First-principles data

## ZrO2 (polar orthorhombic Pca2₁) doped with Ba on 3.12% of the cation sublattice and charge-balanced by vacancies on 1.56% of O sites, on a (001) polar-phase template at +1% epitaxial strain, in its own energetically favored orientation, one Zr31BaO63 quasirandom configuration
DFT (LDA) results
remark: not checked against measurements
short lattice constant of the pseudocubic cell: 4.992 Å
intermediate pseudocubic lattice parameter: 5.067 Å
maximum pseudocubic lattice parameter: 5.284 Å

## Sr-substituted Pbca ZrO2 (antipolar orthorhombic), Sr/(all cations) = 3.12%, compensating O vacancy site fraction = 1.56%, on a (001) polar-phase template at -3% epitaxial strain, in its own energetically favored orientation, one Zr31SrO63 quasirandom configuration
DFT-r2SCAN results
remark: not checked against measurements
short lattice constant of the pseudocubic cell: 4.925 Å
intermediate pseudocubic lattice parameter: 5.138 Å
maximum pseudocubic lattice parameter: 5.331 Å

## O-deficient, N-doped monoclinic Hf0.5Zr0.5O2 (P21/c), 3.12% of anion sites holding N and 1.56% of O sites empty for charge neutrality, on a (001) polar-phase template at 0% epitaxial strain, in its own energetically favored orientation, one Hf16Zr16O61N2 quasirandom configuration
DFT (LDA) results
remark: not checked against measurements
short lattice constant of the pseudocubic cell: 4.999 Å
intermediate pseudocubic lattice parameter: 5.194 Å
maximum pseudocubic lattice parameter: 5.242 Å

## tetragonal (P42/nmc) HfO2 with La on 3.12% of the cation sites and Nb on 3.12% of the cation sites, stress-free, one quasi-random Hf30LaNbO64 cell
DFT-PBEsol results
remark: not checked against measurements; the tetragonal cell is distorted, and is tetragonal only on average
short lattice constant of the pseudocubic cell: 5.070 Å
intermediate pseudocubic lattice parameter: 5.089 Å
maximum pseudocubic lattice parameter: 5.210 Å

## tetragonal P42/nmc HfO2 co-doped with Y on 12.5% of cation sites and F on 6.25% of anion sites, zero pressure, one Hf28Y4O60F4 SQS
DFT-HSE06 results
remark: not checked against measurements; the tetragonal cell is distorted, and is tetragonal only on average
short lattice constant of the pseudocubic cell: 5.104 Å
intermediate pseudocubic lattice parameter: 5.122 Å
maximum pseudocubic lattice parameter: 5.250 Å

## O-deficient, Be-doped monoclinic ZrO2 (P21/c), 9.38% of cation sites holding Be and 4.69% of O sites empty for charge neutrality, zero pressure, one Zr29Be3O61 SQS
DFT (LDA) results
remark: not checked against measurements
short lattice constant of the pseudocubic cell: 5.090 Å
intermediate pseudocubic lattice parameter: 5.143 Å
maximum pseudocubic lattice parameter: 5.256 Å

## monoclinic (P21/c) HfO2 with In on 6.25% of the cation sites and Ta on 6.25% of the cation sites, stress-free, one quasi-random Hf28In2Ta2O64 cell
DFT-r2SCAN results
remark: not checked against measurements
short lattice constant of the pseudocubic cell: 5.111 Å
intermediate pseudocubic lattice parameter: 5.177 Å
maximum pseudocubic lattice parameter: 5.295 Å

## tetragonal HfO2:Ti (P42/nmc, Ti at 6.25% of cations), on a (111) polar-phase template at 0% epitaxial strain, in its own energetically favored orientation, one Hf30Ti2O64 quasirandom configuration
r²SCAN+rVV10 results
remark: not checked against measurements
short lattice constant of the pseudocubic cell: 5.048 Å
intermediate pseudocubic lattice parameter: 5.056 Å
maximum pseudocubic lattice parameter: 5.198 Å

## monoclinic (P21/c) Hf0.5Zr0.5O2 with Se on 3.12% of the anion sites, zero pressure, one Hf16Zr16O62Se2 SQS
DFT-r2SCAN results
remark: not checked against measurements
short lattice constant of the pseudocubic cell: 5.166 Å
intermediate pseudocubic lattice parameter: 5.269 Å
maximum pseudocubic lattice parameter: 5.274 Å

## La/Mo co-doped tetragonal ZrO2 (P42/nmc) with 6.25% La and 3.12% Mo on the cation sites, zero pressure, one Zr29La2MoO64 SQS
r²SCAN+rVV10 results
remark: not checked against measurements
short lattice constant of the pseudocubic cell: 5.116 Å
intermediate pseudocubic lattice parameter: 5.148 Å
maximum pseudocubic lattice parameter: 5.210 Å

## Ge:Hf0.5Zr0.5O2 in the antipolar Pbca phase, 6.25 cation% Ge, zero pressure, one Hf15Zr15Ge2O64 SQS
DFT-PBEsol results
remark: not checked against measurements
short lattice constant of the pseudocubic cell: 5.000 Å
intermediate pseudocubic lattice parameter: 5.046 Å
maximum pseudocubic lattice parameter: 5.204 Å

## Si-substituted Hf0.5Zr0.5O2 (monoclinic, P21/c) with a Si cation fraction of 9.38%, zero pressure, one Zr15Hf14Si3O64 SQS
DFT (LDA) results
remark: not checked against measurements; the monoclinic phase is strongly distorted
short lattice constant of the pseudocubic cell: 5.039 Å
intermediate pseudocubic lattice parameter: 5.046 Å
maximum pseudocubic lattice parameter: 5.287 Å

## Ge:HfO2 in the antipolar Pbca phase, 25 cation% Ge, zero pressure, one Hf24Ge8O64 SQS
DFT-PBEsol results
remark: not checked against measurements
short lattice constant of the pseudocubic cell: 4.995 Å
intermediate pseudocubic lattice parameter: 5.034 Å
maximum pseudocubic lattice parameter: 5.116 Å

## Si:ZrO2 in the antipolar Pbca phase, 6.25 cation% Si, on a (111) polar-phase template at +1% epitaxial strain, in its own energetically favored orientation, one Zr30Si2O64 quasirandom configuration
DFT (LDA) results
remark: not checked against measurements
short lattice constant of the pseudocubic cell: 5.013 Å
intermediate pseudocubic lattice parameter: 5.039 Å
maximum pseudocubic lattice parameter: 5.201 Å

## polar orthorhombic (Pca21) ZrO2 with Gd on 6.25% of the cation sites and compensating vacancies on 1.56% of the O sites, clamped to the polar phase's (111) plane at +2% biaxial strain, in its own lowest orientation, one quasi-random Zr30Gd2O63 cell
r²SCAN+rVV10 results
remark: not checked against measurements
short lattice constant of the pseudocubic cell: 5.129 Å
intermediate pseudocubic lattice parameter: 5.162 Å
maximum pseudocubic lattice parameter: 5.318 Å

## antipolar orthorhombic (Pbca) ZrO2 with Sc on 12.5% of the cation sites and Nb on 12.5% of the cation sites, stress-free, one quasi-random Zr24Sc4Nb4O64 cell
DFT (LDA) results
remark: not checked against measurements
short lattice constant of the pseudocubic cell: 4.951 Å
intermediate pseudocubic lattice parameter: 5.005 Å
maximum pseudocubic lattice parameter: 5.180 Å

## Si:HfO2 in the non-polar Pbcn phase, 6.25% Si on cation sites, zero pressure, one Hf30Si2O64 SQS
DFT-PBEsol results
remark: not checked against measurements
short lattice constant of the pseudocubic cell: 4.875 Å
intermediate pseudocubic lattice parameter: 5.138 Å
maximum pseudocubic lattice parameter: 5.632 Å

## Ti:Hf0.5Zr0.5O2 in the antipolar Pbca phase, 6.25 cation% Ti, zero pressure, one Hf15Zr15Ti2O64 SQS
DFT-PBEsol results
remark: not checked against measurements
short lattice constant of the pseudocubic cell: 4.987 Å
intermediate pseudocubic lattice parameter: 5.044 Å
maximum pseudocubic lattice parameter: 5.216 Å

## O-deficient, Dy-doped monoclinic ZrO2 (P21/c), 18.8% of cation sites holding Dy and 4.69% of O sites empty for charge neutrality, zero pressure, one Zr26Dy6O61 SQS
DFT-r2SCAN results
remark: not checked against measurements
short lattice constant of the pseudocubic cell: 5.224 Å
intermediate pseudocubic lattice parameter: 5.250 Å
maximum pseudocubic lattice parameter: 5.366 Å

## ZrO2 (polar orthorhombic Pca2₁) doped with Al on 6.25% of the cation sublattice and charge-balanced by vacancies on 1.56% of O sites, on a (111) polar-phase template at 0% epitaxial strain, in its own energetically favored orientation, one Zr30Al2O63 quasirandom configuration
DFT-r2SCAN results
remark: not checked against measurements
short lattice constant of the pseudocubic cell: 5.054 Å
intermediate pseudocubic lattice parameter: 5.072 Å
maximum pseudocubic lattice parameter: 5.285 Å

## Gd/Ce co-doped o-HfO2 (nonpolar Pbcn, 6.25 cation% Gd, 3.12 cation% Ce, 1.56% of O sites vacant for charge compensation), zero pressure, one Hf29Gd2CeO63 SQS
DFT-r2SCAN results
remark: not checked against measurements
short lattice constant of the pseudocubic cell: 4.973 Å
intermediate pseudocubic lattice parameter: 5.249 Å
maximum pseudocubic lattice parameter: 5.717 Å

## O-deficient, Ca-doped monoclinic HfO2 (P21/c), 3.12% of cation sites holding Ca and 1.56% of O sites empty for charge neutrality, on a (001) polar-phase template at -2% epitaxial strain, in its own energetically favored orientation, one Hf31CaO63 quasirandom configuration
r²SCAN+rVV10 results
remark: not checked against measurements
short lattice constant of the pseudocubic cell: 4.921 Å
intermediate pseudocubic lattice parameter: 5.131 Å
maximum pseudocubic lattice parameter: 5.345 Å

## P42/nmc-phase Hf0.5Zr0.5O2 with 6.25% Sn cation substitution and uncompensated vacancies on 3.12% of the O sites, zero pressure, one Hf15Zr15Sn2O62 SQS
DFT (LDA) results
remark: not checked against measurements
short lattice constant of the pseudocubic cell: 5.029 Å
intermediate pseudocubic lattice parameter: 5.032 Å
maximum pseudocubic lattice parameter: 5.118 Å

## polar orthorhombic Hf0.5Zr0.5O2 with Ce substituting for 6.25% of the cations, on a (111) polar-phase template at +1% epitaxial strain, in its own energetically favored orientation, one Hf15Zr15Ce2O64 quasirandom configuration
DFT-PBEsol results
remark: not checked against measurements
short lattice constant of the pseudocubic cell: 5.086 Å
intermediate pseudocubic lattice parameter: 5.103 Å
maximum pseudocubic lattice parameter: 5.280 Å